Relaxed structures from a DFT study of interstitial Be at the 90° Shockley partial in Si (Fd-3m)

They can include metastable forms and reference structures, such as a clean host or a free molecule. Learned potentials proposed many of the starting structures, and made any amorphous part.

The defect in the dipole's cell (BeSi576), relaxed in r2SCAN:
577
Lattice="18.8602 -18.9094 0.0129 21.0645 18.9094 -0.0214 0 0 15.3992" pbc="T T T"
Si 19.649 -16.152 0.026
Si 21.835 -15.352 0.024
Si 15.088 -12.988 0.014
Si 21.739 -12.996 0.017
Si 17.307 -12.199 0.022
Si 23.921 -12.169 0.013
Si 10.55 -9.884 0.028
Si 17.265 -9.836 0.016
Si 23.889 -9.831 0.007
Si 12.783 -9.063 0.004
Si 19.489 -9.052 0.012
Si 19.515 -6.692 0.01
Si 28.308 -5.968 0.013
Si 8.258 -5.889 0.013
Si 15.066 -5.901 0.007
Si 21.741 -5.903 0.005
Si 28.319 -3.638 0.01
Si 34.786 -3.591 0.005
Si 8.185 -3.515 0.002
Si 15.163 -3.534 0.004
Si 21.842 -3.544 0.003
Si 3.683 -2.759 0.024
Si 17.436 -2.758 0.002
Si 17.733 -0.407 0.01
Si 36.724 -0.423 -0.003
Si 1.099 0.396 0.036
Si 20.251 2.749 0.002
Si 34.086 2.729 0.018
Si 7.344 2.789 0.004
Si 13.744 2.896 0.017
Si 29.282 3.434 0.027
Si 22.5 3.543 0
Si 15.951 3.609 0.005
Si 36.279 3.564 -0.002
Si 29.35 5.826 0.019
Si 16.013 5.945 0.007
Si 22.611 5.902 0.001
Si 31.608 6.616 0.014
Si 18.222 6.718 0.001
Si 24.856 6.676 0.003
Si 24.888 9.043 0.003
Si 18.242 9.066 0.004
Si 13.845 9.834 0.021
Si 27.124 9.825 0.015
Si 20.452 9.852 -0.002
Si 13.818 12.169 0.05
Si 20.42 12.207 -0.002
Si 27.101 12.201 0.004
Si 16.005 12.974 -0.003
Si 22.629 12.995 -0.002
Si 22.539 15.353 -0.002
Si 18.103 16.128 0.002
Si 30.514 -2.916 0.117
Si 3.361 -0.399 0.086
Si 7.635 0.426 0.074
Si 13.347 0.613 0.263
Si 30.968 -0.676 0.521
Si 11.136 0.616 1.257
Si 33.075 -0.578 1.573
Si 11.718 -3.429 1.808
Si 10.579 2.868 1.761
Si 16.335 -16.148 1.949
Si 18.43 -12.991 1.946
Si 25.027 -12.96 1.924
Si 13.917 -12.272 1.947
Si 20.635 -12.2 1.941
Si 13.893 -9.875 1.935
Si 20.596 -9.844 1.935
Si 27.186 -9.819 1.904
Si 16.132 -9.069 1.943
Si 29.404 -9.093 1.923
Si 9.428 -9.049 1.947
Si 22.803 -9.045 1.934
Si 29.395 -6.773 1.926
Si 16.163 -6.691 1.943
Si 22.825 -6.695 1.93
Si 9.434 -6.644 1.933
Si 18.409 -5.91 1.937
Si 25.039 -5.915 1.921
Si 11.684 -5.829 1.872
Si 25.121 -3.564 1.921
Si 18.511 -3.546 1.938
Si 20.761 -2.753 1.926
Si 27.335 -2.797 1.943
Si 33.71 -2.815 1.939
Si 14.054 -2.703 1.908
Si 21.036 -0.4 1.908
Si 27.574 -0.438 1.869
Si 23.308 0.387 1.855
Si 37.739 0.408 1.927
Be 33.803 1.404 1.922
Si 23.607 2.737 1.914
Si 4.083 2.759 1.939
Si 16.963 2.757 1.934
Si 25.897 3.486 1.909
Si 6.233 3.607 1.908
Si 19.187 3.55 1.93
Si 12.712 3.732 1.921
Si 32.746 5.765 1.933
Si 19.292 5.907 1.926
Si 25.98 5.864 1.918
Si 12.734 6.04 1.928
Si 14.948 6.745 1.931
Si 21.517 6.699 1.925
Si 8.344 6.768 1.862
Si 28.262 9.025 1.939
Si 14.951 9.074 1.941
Si 21.552 9.059 1.926
Si 23.777 9.846 1.926
Si 17.147 9.861 1.927
Si 17.111 12.207 1.925
Si 23.753 12.21 1.926
Si 19.309 12.989 1.925
Si 25.978 13.006 1.929
Si 19.22 15.338 1.923
Si 21.404 16.144 1.922
Si 21.104 18.505 1.931
Si 18.537 -15.348 1.955
Si 31.586 -5.995 2.01
Si 4.835 -3.537 1.953
Si 7.059 -2.709 1.96
Si 14.527 -0.374 2.008
Si 4.489 0.413 2.007
Si 16.743 0.402 1.958
Si 30.29 2.644 2.013
Si 32.626 3.322 1.971
Si 28.241 6.626 1.958
Si 31.548 -3.667 2.063
Si 6.8 -0.341 2.111
Si 29.77 0.322 2.272
Si 11.234 -0.344 3.463
Si 34.497 0.366 3.74
Si 9.471 3.684 3.696
Si 26.087 -9.071 3.836
Si 12.774 -9.042 3.849
Si 26.086 -6.744 3.845
Si 12.789 -6.64 3.826
Si 28.3 -6.041 3.847
Si 21.836 -3.553 3.848
Si 24.06 -2.764 3.842
Si 10.658 -2.652 3.755
Si 24.274 -0.41 3.819
Si 26.488 0.361 3.766
Si 13.684 2.783 3.826
Si 22.513 3.54 3.84
Si 22.622 5.904 3.845
Si 9.452 6.009 3.764
Si 18.204 6.696 3.849
Si 24.869 6.682 3.841
Si 11.644 6.777 3.85
Si 18.232 9.048 3.847
Si 24.906 9.058 3.845
Si 27.144 12.249 3.849
Si 22.62 12.986 3.85
Si 22.523 15.342 3.849
Si 19.661 -16.146 3.881
Si 21.843 -15.343 3.877
Si 15.083 -13.017 3.873
Si 21.74 -12.993 3.867
Si 17.301 -12.215 3.872
Si 23.93 -12.195 3.859
Si 10.546 -9.887 3.861
Si 17.264 -9.851 3.864
Si 23.889 -9.852 3.855
Si 19.488 -9.062 3.86
Si 19.515 -6.702 3.857
Si 15.05 -5.874 3.865
Si 21.738 -5.907 3.854
Si 8.321 -5.809 3.867
Si 28.316 -3.735 3.851
Si 34.812 -3.565 3.873
Si 15.122 -3.496 3.869
Si 8.31 -3.393 3.858
Si 3.659 -2.768 3.87
Si 17.415 -2.744 3.864
Si 3.347 -0.406 3.878
Si 17.716 -0.394 3.918
Si 36.727 -0.407 3.864
Si 1.118 0.405 3.859
Si 13.429 0.425 3.9
Si 19.986 0.398 3.866
Si 26.952 2.689 3.876
Si 34.045 2.704 3.899
Si 20.263 2.75 3.851
Si 7.299 2.891 3.86
Si 36.25 3.529 3.854
Si 15.899 3.557 3.854
Si 29.346 5.813 3.91
Si 15.99 5.91 3.855
Si 31.606 6.612 3.856
Si 11.639 9.098 3.854
Si 13.855 9.829 3.871
Si 20.443 9.84 3.851
Si 27.146 9.857 3.855
Si 13.84 12.154 3.898
Si 20.412 12.195 3.851
Si 16.014 12.991 3.851
Si 18.128 16.144 3.852
Si 30.45 -2.871 4.008
Si 29.279 3.416 3.978
Si 7.709 0.601 4.128
Si 29.896 -0.618 4.491
Si 9.911 0.607 5.127
Si 27.686 -0.616 5.503
Si 10.449 2.851 5.628
Si 11.708 -3.439 5.74
Si 33.432 -0.409 5.665
Si 8.359 6.749 5.714
Si 16.337 -16.15 5.809
Si 18.538 -15.352 5.812
Si 18.427 -12.996 5.8
Si 25.027 -12.945 5.798
Si 13.943 -12.21 5.79
Si 20.632 -12.205 5.794
Si 20.589 -9.851 5.788
Si 13.914 -9.835 5.774
Si 27.194 -9.827 5.757
Si 9.428 -9.058 5.79
Si 16.149 -9.05 5.785
Si 22.796 -9.059 5.779
Si 29.399 -9.062 5.789
Si 9.432 -6.655 5.787
Si 16.177 -6.683 5.779
Si 22.812 -6.713 5.779
Si 29.395 -6.739 5.794
Si 31.599 -5.993 5.833
Si 18.42 -5.907 5.781
Si 25.022 -5.944 5.77
Si 11.678 -5.838 5.765
Si 4.82 -3.554 5.787
Si 25.08 -3.609 5.77
Si 18.524 -3.548 5.778
Si 27.289 -2.897 5.756
Si 20.771 -2.752 5.775
Si 33.702 -2.774 5.782
Si 7.029 -2.712 5.775
Si 14.014 -2.697 5.818
Si 21.049 -0.401 5.786
Si 4.326 0.406 5.832
Si 16.583 0.408 5.842
Si 23.284 0.403 5.765
Si 37.796 0.414 5.777
Si 4.087 2.771 5.791
Si 16.949 2.751 5.782
Si 23.582 2.752 5.778
Si 19.182 3.543 5.773
Si 25.853 3.526 5.779
Si 32.833 3.528 5.8
Si 6.242 3.629 5.805
Si 12.66 3.586 5.753
Si 12.704 5.932 5.759
Si 19.289 5.904 5.774
Si 25.965 5.891 5.776
Si 32.781 5.893 5.789
Si 14.914 6.703 5.78
Si 21.518 6.69 5.771
Si 28.223 6.662 5.806
Si 14.934 9.044 5.792
Si 21.551 9.05 5.774
Si 28.254 9.046 5.786
Si 17.139 9.833 5.771
Si 23.778 9.833 5.773
Si 17.114 12.178 5.765
Si 23.749 12.198 5.772
Si 19.307 12.987 5.777
Si 25.971 12.991 5.773
Si 19.223 15.341 5.778
Si 21.413 16.146 5.779
Si 21.169 18.514 5.786
Si 31.578 -3.671 5.878
Si 6.533 -0.376 5.888
Si 14.262 -0.335 5.946
Si 30.617 2.679 5.871
Si 31.237 0.376 6.121
Si 9.817 -0.376 7.311
Si 26.758 0.33 7.515
Si 10.408 -2.685 7.598
Si 24.438 -0.411 7.627
Si 34.519 0.371 7.582
Si 9.469 3.676 7.587
Si 9.444 5.998 7.64
Si 19.663 -16.148 7.736
Si 21.847 -15.346 7.731
Si 15.075 -12.997 7.721
Si 21.747 -12.99 7.719
Si 17.297 -12.203 7.722
Si 23.929 -12.16 7.714
Si 10.545 -9.864 7.723
Si 17.262 -9.838 7.716
Si 23.9 -9.819 7.707
Si 12.783 -9.056 7.701
Si 19.487 -9.053 7.712
Si 26.107 -9.037 7.682
Si 12.811 -6.671 7.677
Si 19.515 -6.692 7.71
Si 26.124 -6.698 7.694
Si 8.259 -5.89 7.712
Si 15.066 -5.898 7.706
Si 21.742 -5.902 7.705
Si 28.337 -5.93 7.713
Si 28.38 -3.585 7.716
Si 34.804 -3.622 7.684
Si 8.186 -3.516 7.702
Si 15.162 -3.532 7.704
Si 21.844 -3.543 7.703
Si 3.685 -2.76 7.729
Si 17.434 -2.756 7.702
Si 24.078 -2.754 7.692
Si 17.731 -0.406 7.71
Si 36.733 -0.408 7.677
Si 19.967 0.401 7.691
Si 27.013 2.691 7.658
Si 34.017 2.706 7.713
Si 7.347 2.789 7.704
Si 20.248 2.751 7.704
Si 13.743 2.895 7.715
Si 29.323 3.431 7.734
Si 22.497 3.545 7.703
Si 36.23 3.549 7.709
Si 15.95 3.609 7.703
Si 29.358 5.829 7.717
Si 16.012 5.945 7.705
Si 22.611 5.903 7.702
Si 31.604 6.649 7.709
Si 11.647 6.742 7.679
Si 18.221 6.72 7.699
Si 24.857 6.677 7.704
Si 24.889 9.044 7.704
Si 11.643 9.064 7.685
Si 18.241 9.069 7.701
Si 13.847 9.831 7.718
Si 27.125 9.826 7.714
Si 20.453 9.851 7.699
Si 13.823 12.164 7.747
Si 20.421 12.205 7.702
Si 27.101 12.201 7.704
Si 16.016 12.952 7.686
Si 22.631 12.993 7.7
Si 22.54 15.351 7.703
Si 18.105 16.137 7.694
Si 30.594 -2.851 7.835
Si 3.378 -0.399 7.803
Si 1.127 0.402 7.766
Si 7.635 0.425 7.777
Si 13.347 0.613 7.962
Si 31.143 -0.605 8.315
Si 11.136 0.615 8.956
Si 33.34 -0.596 9.349
Si 11.718 -3.428 9.508
Si 10.58 2.867 9.46
Si 16.325 -16.148 9.649
Si 18.426 -12.99 9.644
Si 25.03 -12.96 9.624
Si 13.897 -12.257 9.643
Si 20.633 -12.199 9.64
Si 13.891 -9.865 9.633
Si 20.597 -9.843 9.634
Si 27.187 -9.819 9.603
Si 16.131 -9.065 9.642
Si 29.404 -9.095 9.62
Si 9.428 -9.044 9.65
Si 22.804 -9.043 9.633
Si 29.397 -6.776 9.623
Si 16.162 -6.688 9.642
Si 22.829 -6.693 9.628
Si 9.433 -6.64 9.636
Si 18.408 -5.908 9.636
Si 25.044 -5.91 9.619
Si 11.685 -5.827 9.572
Si 25.132 -3.558 9.617
Si 18.51 -3.544 9.637
Si 33.741 -2.886 9.626
Si 20.759 -2.751 9.624
Si 27.348 -2.786 9.641
Si 14.053 -2.702 9.608
Si 21.036 -0.399 9.607
Si 27.595 -0.428 9.556
Si 23.308 0.389 9.554
Si 37.707 0.401 9.634
Si 23.61 2.739 9.613
Si 4.094 2.759 9.642
Si 16.96 2.759 9.634
Si 32.732 3.383 9.637
Si 25.905 3.487 9.608
Si 6.241 3.608 9.609
Si 19.183 3.553 9.63
Si 12.713 3.731 9.62
Si 32.72 5.798 9.626
Si 19.29 5.91 9.627
Si 25.983 5.865 9.618
Si 12.735 6.038 9.627
Si 14.948 6.743 9.631
Si 21.516 6.7 9.626
Si 8.346 6.768 9.561
Si 28.263 9.027 9.638
Si 14.951 9.07 9.64
Si 21.551 9.059 9.627
Si 23.777 9.845 9.627
Si 17.147 9.858 9.628
Si 17.11 12.202 9.628
Si 23.754 12.209 9.628
Si 19.305 12.992 9.626
Si 25.979 13.005 9.63
Si 19.207 15.342 9.622
Si 21.395 16.143 9.623
Si 21.084 18.502 9.638
Si 18.529 -15.346 9.653
Si 31.589 -6.008 9.709
Si 4.836 -3.539 9.656
Si 7.061 -2.712 9.662
Si 14.526 -0.374 9.708
Si 4.501 0.413 9.719
Si 16.742 0.403 9.658
Si 30.378 2.646 9.717
Si 28.245 6.628 9.655
Si 31.569 -3.684 9.769
Si 6.808 -0.343 9.817
Si 29.794 0.339 9.964
Si 11.234 -0.344 11.164
Si 34.246 0.337 11.385
Si 9.474 3.683 11.397
Si 26.087 -9.072 11.535
Si 26.086 -6.745 11.543
Si 12.789 -6.636 11.527
Si 28.3 -6.044 11.543
Si 28.319 -3.738 11.546
Si 21.837 -3.551 11.544
Si 24.061 -2.761 11.535
Si 10.659 -2.652 11.456
Si 24.285 -0.406 11.513
Si 36.562 -0.415 11.505
Si 26.504 0.365 11.458
Si 33.984 2.701 11.546
Si 13.684 2.784 11.527
Si 20.261 2.751 11.549
Si 22.511 3.541 11.536
Si 36.211 3.531 11.544
Si 22.622 5.904 11.544
Si 9.452 6.007 11.463
Si 24.87 6.682 11.54
Si 11.643 6.773 11.549
Si 24.907 9.058 11.545
Si 27.145 12.248 11.55
Si 22.617 12.985 11.55
Si 22.517 15.342 11.548
Si 18.099 16.147 11.547
Si 19.661 -16.148 11.571
Si 21.844 -15.344 11.572
Si 15.066 -13.013 11.563
Si 21.739 -12.994 11.564
Si 17.29 -12.216 11.566
Si 23.929 -12.196 11.558
Si 10.547 -9.879 11.569
Si 17.261 -9.852 11.561
Si 23.889 -9.853 11.553
Si 19.485 -9.063 11.558
Si 12.774 -9.036 11.55
Si 19.515 -6.703 11.555
Si 15.05 -5.873 11.565
Si 21.738 -5.907 11.551
Si 8.322 -5.81 11.57
Si 34.8 -3.596 11.587
Si 15.123 -3.495 11.569
Si 8.312 -3.395 11.56
Si 3.655 -2.769 11.57
Si 17.415 -2.743 11.564
Si 3.338 -0.408 11.578
Si 17.716 -0.393 11.618
Si 1.104 0.402 11.559
Si 13.43 0.425 11.6
Si 19.986 0.398 11.566
Si 26.973 2.694 11.568
Si 7.304 2.89 11.561
Si 15.898 3.558 11.555
Si 29.351 5.821 11.61
Si 15.989 5.911 11.556
Si 31.607 6.624 11.561
Si 18.202 6.698 11.552
Si 11.636 9.093 11.553
Si 18.23 9.05 11.552
Si 13.853 9.819 11.571
Si 20.441 9.842 11.552
Si 27.147 9.857 11.555
Si 13.835 12.14 11.599
Si 20.408 12.197 11.551
Si 16.009 12.97 11.562
Si 30.453 -2.874 11.699
Si 29.311 3.424 11.663
Si 7.716 0.601 11.83
Si 29.884 -0.621 12.159
Si 9.915 0.607 12.829
Si 27.685 -0.625 13.202
Si 10.451 2.852 13.33
Si 11.708 -3.44 13.441
Si 27.276 -2.907 13.446
Si 33.369 -0.408 13.423
Si 37.69 0.393 13.43
Si 8.357 6.746 13.412
Si 16.323 -16.156 13.48
Si 18.528 -15.359 13.493
Si 18.419 -13.001 13.493
Si 25.025 -12.947 13.496
Si 13.941 -12.212 13.488
Si 20.626 -12.21 13.49
Si 20.585 -9.855 13.486
Si 13.912 -9.836 13.474
Si 27.191 -9.831 13.455
Si 9.43 -9.062 13.498
Si 16.148 -9.052 13.484
Si 22.792 -9.063 13.478
Si 29.396 -9.067 13.487
Si 9.434 -6.657 13.492
Si 16.176 -6.685 13.479
Si 22.808 -6.717 13.477
Si 29.388 -6.746 13.492
Si 31.593 -6.001 13.529
Si 18.42 -5.908 13.479
Si 25.017 -5.949 13.467
Si 11.679 -5.838 13.467
Si 4.82 -3.555 13.484
Si 25.069 -3.612 13.464
Si 18.525 -3.548 13.476
Si 20.773 -2.752 13.473
Si 33.684 -2.771 13.493
Si 7.029 -2.713 13.474
Si 14.014 -2.697 13.518
Si 21.054 -0.402 13.483
Si 4.327 0.405 13.526
Si 16.584 0.408 13.543
Si 23.291 0.401 13.46
Si 4.085 2.77 13.487
Si 16.949 2.751 13.482
Si 23.583 2.752 13.47
Si 19.182 3.543 13.472
Si 25.852 3.525 13.466
Si 32.832 3.493 13.509
Si 6.241 3.627 13.502
Si 12.661 3.587 13.454
Si 12.704 5.932 13.46
Si 19.289 5.903 13.474
Si 25.965 5.891 13.475
Si 32.784 5.869 13.486
Si 14.914 6.702 13.482
Si 21.518 6.69 13.47
Si 28.223 6.663 13.505
Si 14.933 9.042 13.495
Si 28.254 9.046 13.487
Si 21.551 9.05 13.473
Si 17.136 9.834 13.479
Si 23.777 9.833 13.472
Si 17.108 12.18 13.479
Si 23.748 12.198 13.47
Si 19.3 12.991 13.475
Si 25.97 12.99 13.473
Si 19.211 15.347 13.472
Si 21.401 16.146 13.474
Si 21.102 18.509 13.458
Si 31.562 -3.68 13.576
Si 6.534 -0.377 13.585
Si 14.262 -0.335 13.646
Si 30.598 2.681 13.58
Si 31.172 0.374 13.807
Si 9.818 -0.376 15.012
Si 26.757 0.323 15.217
Si 10.408 -2.685 15.298
Si 24.438 -0.415 15.327
Si 34.514 0.352 15.326
Si 9.467 3.676 15.288
Si 9.443 5.999 15.34
Si 26.094 -9.055 15.381
Si 12.811 -6.676 15.378
Si 26.102 -6.722 15.394
Si 24.075 -2.757 15.39
Si 19.97 0.399 15.389
Si 26.989 2.684 15.35
Si 11.646 6.743 15.38
Si 11.641 9.066 15.386
